First-principles data

YScNi2Al (Imm2)
functional: r2SCAN
nearest neighbours (Ni–Ni): 2.44 Å
nearest neighbours (Ni–Al): 2.49 Å
nearest neighbours (Sc–Ni): 2.76 Å
nearest neighbours (Y–Ni): 2.77 Å